Calculated properties

We ran HSE06+BSE on Br2Cl2MgNa2 (I4/mmm) and found that its lowest direct exciton binding energy is 0.636 eV, its energy of the lowest optically active exciton is 4.541 eV and its refractive index at 589 nm including excitonic effects is 1.852.
We ran PET-OMat-S (machine-learned potential) on Pb2Zn3S2Se3 (Imm2) and found that its E_f is -0.55 eV/atom.
We ran r2SCAN on S2Se2Sn7Te3 (R-3m) ((0001) in-plane biaxial strain of -2.4%) and found that its a is 4.224 Å, its lattice parameter c is 75.62 Å, its density is 6.122 g/cm3, its mean distance to the closest neighbouring atom is 2.998 Å, its shortest center-to-vertex distance in the S coordination polyhedron is 2.920 Å and its longest center-to-vertex distance in the S coordination polyhedron is 2.922 Å.
We ran PBEsol on PbFCl-type BaFI (remark: without LO-TO splitting) and found that its ω_max(Γ) is 245 cm⁻¹.
When CaCl5Fe (C2/c) is calculated with r2SCAN (remark: not the ground state; doubtful), the m_e* is 1.18 mₑ.
We ran HSE06 on LiLu2NbO6 (P21/c) (in the unit cell of LiLa2NbO6) (remark: doubtful) and found that its m_e* is 1.59 mₑ.
When Al3GeIrSnY3 (P-6) (under uniaxial strain of -0.75% in the [11-20] direction) is calculated with HSE06, the computed VBM–CBM gap is 0.00 eV.
When YbPd5Al2 (I4/mmm) is calculated with MVS (remark: doubtful), the density of states within about 0.2 eV of the Fermi energy is 0.335 states/eV per atom.
We ran PBEsol+SOC on Cl6MgMn2 (C2/m) (remark: not the ground state) and found that its magnetic moment per atom is 1.11 μ_B/atom.
When AsCa (P63/mmc) (relaxed from the NiAs structure type) is calculated with r²SCAN+D3(BJ), the density of states within about 0.2 eV of the Fermi energy is 0.754 states/eV per atom and the ⟨v_F⟩ is 4.700 10⁵ m/s.
We ran PBEsol on Pb2Pd2Y (I4/mmm) and found that its density of states within about 0.2 eV of the Fermi energy is 0.549 states/eV per atom.
When Gd2MoO2 (I4/mmm) (on the lattice of Gd2BiO2) is calculated with PBEsol+DMFT, the maximum long-time d-shell magnetic moment in the paramagnetic phase is 4.134 μ_B and the largest equal-time local magnetic moment of any d shell is 4.240 μ_B.
We ran r2SCAN on CrHgO2 (R-3m) and found that its computed VBM–CBM gap is 0.00 eV.
We ran PBEsol on Co4NiRu (Amm2) and found that its E_f is 0.08 eV/atom.
When CrTiV2 (P4/mmm) is calculated with HSE06, the density of states within about 0.2 eV of the Fermi energy is 1.137 states/eV per atom, the ⟨v_F⟩ is 4.669 10⁵ m/s, the C11 is 253.1 GPa, the C12 is 165.9 GPa, the C13 is 151.0 GPa and the C33 is 281.1 GPa.
When K2SSe3SrZn2 (P1) (41% unlike-species pairs, P1 ordering) is calculated with HSE06, the E_f is -1.33 eV/atom.
When NO2TiY (I212121) is calculated with MN15-L, the hole eff. mass (directional harmonic avg.) is 0.910 mₑ.
We ran rVV10 on C18H14O2Se2 (P-1) ((010) in-plane biaxial strain of -1.5%) (remark: doubtful) and found that its m_e* is 0.97 mₑ.
We ran HSE06 on barium bismuthate (Pm-3m) (at 2 gigapascals) and found that its density of states within about 0.2 eV of the Fermi energy is 0.120 states/eV per atom.
We ran HSE06 on CoCs2I6Li (P-3m1) (remark: doubtful: it includes the strain energy of another functional's geometry) and found that its E_f is -1.11 eV/atom.
We ran MACE-MPA-0 (machine-learned potential) on AlFeNa2O4 (P2/m) and found that its volume per atom is 10.5 Å³ per atom.
We ran MACE-MPA-0 (machine-learned potential) on Hf2ZrNi4Sb4 (I-42m) and found that its Voigt–Reuss–Hill shear modulus is 61.90 GPa, its E_VRH is 158.0 GPa, its C11 is 207.7 GPa, its C12 is 76.06 GPa, its C13 is 75.04 GPa and its C33 is 191.9 GPa.
We ran MS0 on IrSe4Sn (P2/m) and found that its density of states within about 0.2 eV of the Fermi energy is 0.387 states/eV per atom.
We ran SevenNet-0 (machine-learned potential) on Ti5VC6 (C2/m) and found that its E_f is -0.84 eV/atom.